SevenNet-0 (machine-learned potential) gives monoclinic MnAu₃Cu (C2/c) (remark: doubtful: it relaxed to a cell whose proportions differ from the given one's by over 8%) a K0 of 105 GPa.
PBEsol predicts that tetragonal NpSbS (P4/nmm) has a K0 of 84 GPa.
PBEsol predicts that tetragonal AuAlS₂ (P4₂/m) (remark: doubtful: it relaxed to a cell whose proportions differ from the given one's by over 8%) has a K0 of 13 GPa.
MACE-MPA-0 (machine-learned potential) predicts that Pt2AgS4 (P2/m) has a K0 of 84 GPa.